{"formula": "unsupported 6-cation-layer ZrO2 (101) slab cleaved from the tetragonal P42/nmc phase", "case": "indexed on a 3.6 × 3.6 × 5.2 Å cell, bare, doped with 1 Ti for Zr per 45 Å² cell, dopants in the outermost cation layer", "xc": "one-shot HSE06 on r2SCAN+rVV10 orbitals and geometries", "remark": "not checked against measurements", "energy of solution of rutile TiO2 with formation of monoclinic ZrO2 [eV per Ti]": 0.169}
{"formula": "*CFO → *CF + *O over W(110)", "xc": "r2SCAN+rVV10//rev-vdW-DF2", "remark": "the same calculation in rev-vdW-DF2 missed its lab check", "reaction barrier measured from the adsorbed reactant [eV]": 0.25}
{"formula": "aluminium", "sg": "Fm-3m", "case": "complex of two copper atoms replacing two aluminum atoms, 108-atom host supercell", "xc": "DFT-r2SCAN", "Cu–Cu distance in the lowest-energy configuration found [angstrom]": 2.89}
{"formula": "SiBrCH3 adsorbed on Si-terminated tetragonal WSi2(112)", "xc": "optB88-vdW//rev-vdW-DF2", "remark": "the same calculation in rev-vdW-DF2 missed its lab check", "formation energy relative to CH4(g), SiH4(g), HBr(g) and H2(g) [eV]": -1.48}
{"formula": "Rh_5/1T-SnS2 (monolayer)", "case": "most stable cluster geometry obtained, surface reaction not included", "xc": "rev-vdW-DF2", "remark": "the same calculation in r2SCAN+rVV10 missed its lab check; a much lower form may have been missed; rests on an intact structure that is metastable against reacting with the surface; a cluster reacted with the surface in this method; the flat form isn't level", "Eb/n relative to isolated adatoms (positive = attractive) [eV]": -0.25, "E_detach (one atom to an isolated adatom) [eV]": 0.44, "formation energy per atom relative to the bulk metal [eV]": 1.20, "per-atom atomisation energy of the adsorbed cluster into gas-phase atoms, leaving the clean slab [eV]": 4.92}
{"formula": "amorphous InGaZnO4 of low density (5.24 g/cm³)", "case": "O atom (bonded to 2 Ga and 1 Zn at 1.83 to 1.97 Å), defect-free, quenched sample 2", "xc": "r2SCAN with semicore states", "remark": "such values missed their lab check; a learned potential made the glass", "¹⁷O NMR quadrupolar coupling parameter C_Q [MHz]": 5.67}
{"formula": "4H-SiC", "sg": "P63mc", "case": "B on Si's site next to interstitial O, 4H polytype, charge 0, spin 1/2, on the hexagonal site of Si, about C1 symmetry, nucleus: Si with 4 C at 1.86 to 1.91 Å, 1.86 Å from the atom with the most spin", "xc": "PBEsol on HSE06 geometries", "remark": "the isotropic part lacks core polarization", "Fermi-contact hyperfine coupling a for silicon-29 [MHz]": 17.4, "b(²⁹Si) (A∥ = a + 2b) [MHz]": 0.48}
{"formula": "the gas-phase dissociative electron attachment e⁻ + HfI(NMe2) → HfI + NMe2⁻", "xc": "B2GP-PLYP-D3(BJ)//ωB97X-D3(BJ)", "remark": "not checked against measurements; spin-contaminated", "thermochemical threshold at 0 K [eV]": 3.85}